Simulation summary

amorphous InGaZnO$_{4}$ cooled from the melt at 270 K/ps, O atom (bonded to 2 Ga and 1 Zn; to 2 Ga and 2 Zn without the defect; 2.29 Å from the defect) at an O vacancy (charge +2; the missing O was bonded to 1 In, 2 Ga and 1 Zn; nearest metals Ga at 2.1 Å, In at 2.2 Å, Ga at 2.3 Å, Zn at 2.4 Å and Ga at 3.6 Å) by LAK on r2SCAN geometries (remark: such values missed their lab check; a learned potential made the glass) -> ¹⁷O NMR quadrupolar coupling parameter C_Q 5.95 MHz